{"formula": "second transition state in the aqueous oxidation of the Ge-Ge bond of Ge(OGeH3)2(GeH3)-GeH3 (a cluster model of germanium under its native oxide) by peracetic acid", "case": "3 further explicit waters, etchant at 1 mol/L, multistep oxidation; at this point: 2 Ge-O bonds form, Ge-Ge breaks and O-O breaks", "xc": "B3LYP-D4/C-PCM", "Ge–Ge(leaving group) distance [Å]": 2.567, "imag. freq. (abs. value) [cm⁻¹]": 503, "bond-forming Ge–O distance [Å]": 3.122, "angle between the incoming and leaving groups at the reaction center [deg]": 95}
{"formula": "amorphous InGaZnO4 generated with a cooling rate of 270 K/ps", "case": "Zn atom (bonded to 5 O; 2.90 Å from the defect) at interstitial H (charge +1; as a hydroxyl; nearest metals Zn at 2.6 Å, In at 2.6 Å, In at 2.7 Å, Zn at 2.9 Å and Ga at 3.2 Å)", "xc": "r2SCAN", "remark": "such values missed their lab check; a learned potential made the glass; includes a lasting rearrangement of the glass", "electric quadrupole interaction constant C_Q(⁶⁷Zn) [MHz]": 11.3, "η (EFG)": 0.38}
{"formula": "planar-constrained hexagonal h-ZnS with 16.7% of the cations replaced by Ca", "case": "fully relaxed, single Zn40Ca8S48 SQS", "xc": "PBEsol", "remark": "the same calculation in HSE06 missed its lab check", "calculated band-gap energy (counting any defect levels) [eV]": 1.36}
{"formula": "amorphous Ga-Zn oxide (Ga:Zn = 5:1)", "case": "O atom (bonded to 3 Ga; 2.53 Å from the defect) at an O vacancy with one H 2.9 Å away (charge -1; as H on metal; the missing O was bonded to 3 Ga; the metals nearest to the vacant site are Ga at 1.5 Å, Ga at 1.6 Å, Ga at 2.1 Å, Ga at 3.1 Å and Ga at 3.5 Å)", "xc": "HSE06 on r²SCAN geometries", "remark": "such values missed their lab check; a learned potential made the glass; metals trap two of the electrons", "¹⁷O quadrupole coupling C_Q (eQV_zz/h) [MHz]": 5.17}